DFT results

- rutile TiO2 [P4_2/mnm, tetragonal], manganese dopant on a titanium site (MnTi), charge +1, spin 2, about C1 symmetry, nucleus: Ti with 6 O at 1.91 to 2.07 Å, 2.92 Å from the atom with the most spin, mean of 2 alike: DD-PBE0 on HSE06 geometries (remark: not checked against measurements; a lower, rearranged state exists) quadrupole coupling eQVzz/h of ⁴⁷Ti -21.8 MHz
- 4H-SiC [P6_3mc, hexagonal], pair made of a titanium dopant on a silicon site and a sulfur dopant on a carbon site (TiSi–SC), 4H polytype, charge +1, spin 1/2, on the quasi-cubic site of C and the quasi-cubic site of Si, about Cs symmetry, nucleus: Ti with 4 C at 1.97 to 2.40 Å, 1 S at 2.39 Å and 1 Si at 2.64 Å, part of the defect and with the most spin: PBEsol on HSE06 geometries (remark: not checked against measurements; not fully relaxed) quadrupole coupling eQVzz/h of ⁴⁷Ti 42.8 MHz